- rhombohedral O₂Si (space group R3̄): DFT (r2SCAN) density 1.95 g/cm³, energy above competing phases 15 meV/atom, cohesive energy 6.46 eV/atom [experiment: O2Si (amorphous, fused quartz glass): density 2.2 g/cm³ (293 K); O2Si (phase not stated): cohesive energy 6.43 eV per atom (heats of formation)]
- orthorhombic CdInSbTe (space group Pmn2₁), Hᵢ center: r2SCAN+rVV10 binding energy of one added H atom -1.70 eV, volume that one added H atom takes up 24.3 Å³, change of the cell's net moment with one H atom added 0.00 μB